Computed values

PBE0-D3(BJ)/SMD//B3LYP-D4 run on cleavage of the Si–O bond by aqueous HF2⁻ in the Si(OH)2F-OSi(OH)3 cluster model of SiO2, 2 further explicit waters, etchant at 1 mol/L, associative path (remark: this method missed its lab check) finished: Gibbs free energy of association of the separated reactants into the reactant complex at 25 °C = -18.7 kJ/mol, free energy of the Si–F bond-forming transition state TS1 relative to the isolated reactants at 25 °C = 16.6 kJ/mol, relative Gibbs energy of the intermediate adduct (25 °C, separated reactants taken as zero) = 1.4 kJ/mol, relative Gibbs energy of TS2 (Si-O cleavage and H transfer, 25 °C, separated reactants = 0) = 29.4 kJ/mol, Gibbs energy ΔG of the post-reactive complex relative to the reactants at infinite separation (25 °C) = -13.4 kJ/mol
RPBE//rev-vdW-DF2 run on the reaction CoCp(CO)2* → Co(cyclo[CCHCHCHCH])(CO)2* + H* on Si-terminated CoSi2(111) precovered with 8.1 Cl per nm², 1.49 nm² cell (remark: the surface itself rearranges; the layer rearranges into a higher form than its reference, and a lower one may exist) finished: saddle-point energy with respect to the gaseous reactant = 4.01 eV
LAK ΔSCF on r2SCAN geometries run on In-Ga-Zn oxide (amorphous, 10:1:1 metal atomic ratio), In atom (with a share of the trapped electrons; neighbours O at 2.11, 2.12 and 2.14 Å; H at 2.25 Å; nearest metal In at 2.87 Å; 1.47 Å from the defect) at an O vacancy with one H 2.3 Å away (charge -1; as H on metal; the missing O was bonded to 3 In; the metals nearest to the vacant site are In at 1.5 Å, In at 1.9 Å, In at 2.3 Å, In at 3.1 Å and In at 3.5 Å) (remark: not checked against measurements; a learned potential made the glass; it may ionize in a larger cell; metals trap two of the electrons, and in HSE06 such forms are almost never as stable as charge +1; without the cell's charged background, about 0.2 eV higher per unit of positive charge) finished: In 3d core-level binding energy shift relative to the In average in the defect-free film = -0.28 eV
HSE06 run on wurtzite gallium(III) nitride, Ir incorporated on the Ga sublattice, charge -1, spin 3/2, about C3v symmetry, nucleus: Ga with 4 N at 1.90 to 1.97 Å, 3.15 Å from the atom with the most spin, mean of 3 alike (remark: the isotropic part lacks core polarization) finished: ⁶⁹Ga principal hyperfine coupling constant (smallest in magnitude) = 9.69 MHz, ⁶⁹Ga principal hyperfine coupling constant (second largest in magnitude) = 11.4 MHz, ⁶⁹Ga principal hyperfine coupling constant (largest in magnitude) = 12.9 MHz
r2SCAN on r2SCAN+rVV10 geometries run on germanium (100) surface (2×1) whose dimers each carry one hydrogen atom and one OH group, with all the groups on the same side of the row, W atom (in F5W; bonded to 5 F, and to O of the surface) of the adsorbed product of the step O-H* + WF6 → O-WF5* + HF, coverage 0.78 per nm² (remark: the product may have lower forms) finished: Bader effective charge of tungsten in the ground state = 3.32 e
ωB97M-V//r2SCAN+rVV10 run on Zr(NEtMe)4 adsorbed on α-cristobalite SiO2(101) with 4.9 F per nm², coverage 0.61 per nm², intact (remark: not checked against measurements) finished: adsorption energy, negative when adsorption is favourable = -0.78 eV
r2SCAN+rVV10 run on adsorbed F2 on the hydroxylated (001) surface of monoclinic HfO2, with 7.6 bridging OH groups per nm², coverage 0.95 per nm², intact (remark: at best metastable, as a reacted form is lower in r2SCAN+rVV10) finished: deformation energy of the substrate = 0.02 eV, deformation energy of the adsorbate = 0.06 eV, interaction energy (E_int) of the distorted fragments, adsorbate and surface = -0.30 eV, nonlocal correlation contribution to the adsorption energy (dispersion) = -0.07 eV, zero-point vibrational energy difference upon adsorption = 0.01 eV, highest adsorbate harmonic frequency = 762 cm⁻¹
CCSD(T)//ωB97X-D3(BJ) run on exchange reaction WBr5(g) + AlCl3(g) → WBr4Cl(g) + AlBrCl2(g) (remark: not checked against measurements; strong spin-orbit coupling is left out) finished: enthalpy of reaction at 298 K = 4.7 kJ/mol
r2SCAN+rVV10 run on (2×1) O/W(110) surface (1/2 ML O in 3-fold hollows) with an additional 21.2 adsorbed F per nm², removal of one surface atom as WF5(g), 1.13 nm² cell (remark: not checked against measurements; a rebuilt layer, which a real surface needn't reach; an upper bound) finished: energy of removal at the most favourable site found, using surface ligands where any are needed = 2.47 eV
r2SCAN+rVV10 run on initially bare Mo(211), after adsorbing 1.0 Br per nm², 0.97 nm² cell (remark: from a provisional projection; r2SCAN+rVV10's magnetism here may be an artefact) finished: mean Br-Mo ICOHP for added bromine bonded to 2 Mo = -2.54 eV, average Br–Mo ICOBI of added Br atoms coordinated to 2 Mo = 0.41
r2SCAN+rVV10 run on one Cs atom on free-standing monolayer 1T-HfS2 with two S vacancies, one in each face and as close as they can be, at the transition state for passing through finished: distortion energy of the sheet = 2.50 eV
RPBE//rev-vdW-DF2 run on elementary step SiHCl3* → SiHCl2* + Cl* on NiSi(111) (Ni/Si termination) precovered with 6.9 Cl nm⁻², 1.16 nm² cell (remark: not checked against measurements; the layer rearranges into a higher form than its reference, and a lower one may exist) finished: reaction energy with each species adsorbed separately = 1.34 eV
rev-vdW-DF2 run on CF4 on the (100) surface of rhodium (remark: this method missed its lab check on binding energies) finished: Gibbs free energy change on adsorption (harmonic) at 200 °C and 10 Pa = 0.89 eV, Gibbs free energy change on adsorption (harmonic) at 300 °C and 10 Pa = 1.09 eV, Gibbs free energy change on adsorption (harmonic) at 400 °C and 10 Pa = 1.29 eV
optB88-vdW//rev-vdW-DF2 run on reaction Ru(chd)(CO)3* + O* → Ru(CO)3* + cyclo[CH(O)CH2CH2CHCHCH]* on Ru(10-15) precovered with 5.9 O per nm², 1.69 nm² cell, chd: 1,3-cyclohexadiene (remark: the same calculation in rev-vdW-DF2 missed its lab check on clean surfaces' barriers; a ligand is bound by another atom than usual; the layer rearranges into a higher form than its reference, and a lower one may exist; an adsorbed state may be short-lived; the barrier may be far too high, as the path may not begin at the reactant's lowest pose; the search may have missed a lower arrangement of the layer; only an estimate, as no saddle converged) finished: activation energy relative to the separately adsorbed reactants = 2.06 eV
HISS run on diamond (carbon), H–vacancy complex (H_i–V_C), net spin 2 μB at charge -1 and 1 μB at charge -2 (remark: this method missed its lab check) finished: (2-/-) charge transition level above the VBM = 4.92 eV, (2-/-) charge transition level below the CBM = 1.10 eV
r2SCAN+rVV10 run on Si0.5Ge0.5(100), with OH on each dimer's Si and H on its Ge, on alternate sides of the row, etch step (*GeH)(*Si)2Si(OH) + HF(g) + H2O(g) → (*GeH)(*Si)2SiF + H2O(g) + H2O(g) (HF replacing OH, with H2O as the proton's relay), at the Si that starts bonded to O at 1.66, Si at 2.35, Si at 2.36 and Ge at 2.47 Å, whose 1.66 Å bond breaks, 1.22 nm² cell (remark: one random arrangement of the alloy; the saddle covers only part of the step) finished: Δμ_⊥ per cell (initial surface → TS, outward positive) = 0.24 e Å, Hirshfeld charge at the saddle point on the Si atom taking part in the reaction = 0.20 e, Hirshfeld charge at the saddle point on the F atom taking part in the reaction = -0.19 e
BEEF-vdW on rev-vdW-DF2 geometries run on pristine (110) surface of rutile SnO2, ordered monolayer of the carboxylic acid C5H10O2 (R-COOH → RCOO* + H*, R = butyl, H* on a surface anion), 4.66 molecules per nm², 2 per cell (remark: this kind of calculation missed its lab check; sensitive to the slab's thickness; such changes were mostly too negative; not every molecule is bonded to the surface; protons moved, so the layer isn't quite the equation's product) finished: coating-induced vacuum level shift without band bending = -2.06 eV
PBEsol ΔSCF on r2SCAN+rVV10 geometries run on hydroxyl-terminated wurtzite ZnO(0001) with bridging OH at a surface density of 5.6 nm⁻², N atom (in C4H13N2OSn; bonded to 2 C and Sn) of the adsorbed product of the step O-Sn(NMe2)3* + H2O → O-Sn(NMe2)2(OH)* + HNMe2 (earlier: Sn(NMe2)4 binds at O-H and loses NMe2 as HNMe2), coverage 0.92 per nm² (remark: not checked against measurements; the slab has an unscreened polarization field; the product may have lower forms) finished: N 1s core-level shift relative to N bonded to 2 C and Sn in gas-phase Sn(NMe2)4 = -2.25 eV
HISS run on cubic gallium(III) arsenide, vacancy–S complex (V_As–S_As), net spin 1 μB at charge +1 and 0 μB at charge 0 (remark: one charge is never the lowest (negative U); from an extrapolated curve; such values missed their lab check) finished: reorganisation energy λ for q = +1, starting at the q = 0 equilibrium geometry = 0.65 eV
r2SCAN on HSE06 geometries run on hexagonal La2O3 in P-3m1, F on O's site next to a vacancy of O, charge -2, spin 3/2, on the O site with 6 La at a mean 2.73 Å and the O site with 4 La at a mean 2.39 Å, about Cs symmetry, nucleus: O with 4 La at 2.30 to 2.43 Å, 2.43 Å from the atom with the most spin, mean of 2 alike (remark: the ground state is unsure) finished: quadrupolar coupling constant χ of oxygen-17 = -1.15 MHz, N↑ − N↓ in the atom's Voronoi cell = 0.117 electrons
HISS run on β-silicon carbide, Zn incorporated on the Si sublattice, net spin 2 μB at charge 0 and 1 μB at charge -1 (remark: such values missed their lab check) finished: free-to-bound emission linewidth at 0 K (electron capture in charge state 0) = 0.37 eV, 0 K emission peak width (FWHM) for capture of a VBM hole by the -1 charge state = 0.35 eV
ωB97M-V//ωB97X-D3(BJ) run on gas-phase dissociative electron attachment e⁻ + CoCp(NCMe) → Co(NCMe)⁻ (as loosely held pieces) + Cp, NCMe: acetonitrile (remark: not checked against measurements; a ground state's spin is unsure) finished: thermochemical threshold at 0 K = 3.00 eV
DD-PBE0 on HSE06 geometries run on monoclinic zirconium oxide in P21/c, N–Ga complex (N_O–Ga_Zr), charge +1, spin 1/2, on the O site with 3 Zr at a mean 2.09 Å, about C1 symmetry, nucleus: O with 3 Zr at 2.03 to 2.19 Å, 2.84 Å from the atom with the most spin (remark: this charge is never the stable one) finished: Fermi contact hyperfine coupling a_iso of ¹⁷O = -6.25 MHz, anisotropic part b of the ¹⁷O hyperfine interaction (A∥ = a_iso + 2b) = -3.33 MHz, quadrupolar coupling constant χ of oxygen-17 = 0.78 MHz, N↑ − N↓ in the atom's Voronoi cell = 0.019 electrons
ωB97M-V/SMD//B3LYP-D4 run on scission by aqueous OH⁻ of the Ta–N bond in a TaO(OH)2-NHTaO(OH)2 cluster modeling the oxidized surface of tantalum nitride, 3 further explicit waters, etchant at 1 mol/L, hydrolysis (remark: this method missed its lab check; the change with temperature is unreliable; the metal has fewer neighbors than in many solids, so may react far more easily than its film; the metal may hold too few waters; ωB97M-V's barriers on metals are below measured ones; forms with a further bridge, which can be much lower, were left out) finished: overall free-energy barrier ΔG‡ (80 °C, largest climb from the reactants or any earlier minimum) = 41.9 kJ/mol, log10 of the Eyring rate constant per bond (s⁻¹) at 80 °C and 1 M etchant = 6.7
r2SCAN+rVV10 with HSE06 band edges run on zinc-blende GaSb in F-43m, Li on Ga's site (remark: a further charge may be stable) finished: max. stable charge state q = 0.00 e, lowest stable charge state = -2 e
r2SCAN on HSE06 geometries run on magnesia in Fm-3m, N–Ga complex (N_O–Ga_Mg), charge +1, spin 1/2, about C2v symmetry, nucleus: O with 6 Mg at 2.08 to 2.11 Å, 3.04 Å from the atom with the most spin, mean of 4 alike finished: quadrupolar coupling constant χ of oxygen-17 = 0.15 MHz, N↑ − N↓ in the atom's Voronoi cell = 0.007 electrons
r2SCAN run on amorphous GaZnO_x (Ga/Zn = 1/2), Zn atom (with a share of the trapped electrons; neighbours O at 1.96 and 2.01 Å; nearest metal Zn at 2.45 Å; 1.54 Å from the defect) at an O vacancy with one H 3.9 Å away (charge -1; as H on metal; the missing O was bonded to 1 Ga and 3 Zn; the metals nearest to the vacant site are Zn at 1.5 Å, Zn at 1.6 Å, Zn at 1.8 Å, Zn at 2.0 Å and Zn at 3.3 Å) (remark: such values missed their lab check; a learned potential made the glass; metals trap two of the electrons, and in HSE06 such forms are almost never as stable as charge +1) finished: ⁶⁷Zn NQCC (C_Q) = 43.8 MHz, asymmetry η_Q of the quadrupole coupling tensor = 0.28
DD-r2SCAN run on diamond cubic silicon, Si–Sb complex (Si_i–Sb_Si), net spin 0 μB at charge +1 and 1 μB at charge 0, in a metastable form at charge +1 and 0 finished: offset ΔQ of the potential energy curve minima for charge states +1 and 0 = 1.26 amu^½ Å, largest single-atom relaxation between charge states +1 and 0 = 0.10 Å
ωB97M-V/C-PCM//B3LYP-D4 run on reaction of HF with Cd(OH)(H2O)2–SH (model compound for CdS) that cleaves the Cd–S linkage in aqueous solution, 3 further explicit waters, etchant at 1 mol/L, a path on which the metal first binds the new group (remark: this method missed its lab check; includes the metal's uptake of water; the metal may hold too few waters) finished: Gibbs free energy of association of the separated reactants into the reactant complex at 25 °C = -54.0 kJ/mol, free energy of the Cd–F bond-forming transition state TS1 relative to the isolated reactants at 25 °C = -37.7 kJ/mol, relative Gibbs energy ΔG of the intermediate (bond uncleaved, incoming non-water group bound to the metal, 25 °C, separated reactants as zero) = -45.7 kJ/mol, ΔG‡(TS2) with respect to the separated reactants for Cd–S bond scission at 25 °C = 16.1 kJ/mol, Gibbs energy ΔG of the post-reactive complex relative to the reactants at infinite separation (25 °C) = 2.5 kJ/mol
ωB97M-V/C-PCM//B3LYP-D4 run on Ge–H bond of Ge(SiH3)3–H, a SiGe cluster model, cleaved by F⁻ with NH4⁺ in water, 3 further explicit waters, etchant at 1 mol/L, its parts already together, direct path with no adduct (remark: this method missed its lab check) finished: Gibbs free energy of association of the separated reactants into the reactant complex at 25 °C = 39.9 kJ/mol, Gibbs free energy of activation for Ge–F bond formation, Ge–H bond cleavage and H transfer at 25 °C relative to the separated reactants = 157.6 kJ/mol, Gibbs energy ΔG of the post-reactive complex relative to the reactants at infinite separation (25 °C) = 62.6 kJ/mol
r2SCAN run on Sc on Hf's site near the interface of monoclinic HfO2(001) on amorphous SiO2, 1.1 Å into the monoclinic HfO2 from interface 2, at a site bonded to 7 O (remark: one site in one model; shallow levels aren't counted) finished: lowest-energy charge state with the Fermi level at the valence-band maximum of monoclinic HfO2 = 1 e, charge state of lowest formation energy, Fermi level at the CBM of monoclinic HfO2 = -1 e
HISS + transition-state theory with a kT/h prefactor run on an O vacancy near the interface of SiO2 on Ge(001), 0.5 Å into the amorphous SiO2 from interface 1, total charge 0, reaction: Si-Ge + H2 → Si-H + H-Ge (remark: one path at one site in one model; an end point may not be fully relaxed; may include a change elsewhere in the stack; more than one step, with one saddle converged; not checked against measurements) finished: zero-point-corrected log10 of the reverse reaction rate in s⁻¹ at 125 °C = -10.6, zero-point-corrected log10 of the reverse reaction rate in s⁻¹ at 400 °C = -0.8